DFT results

Formula	Symmetry	Theory	Generalized Bloch theorem (GBT) stabilization energy of a spin spiral with respect to the lowest-energy collinear configuration [meV per magnetic atom]
MnCrBO4	Pnma	LDA+U, by the generalised Bloch theorem	0.0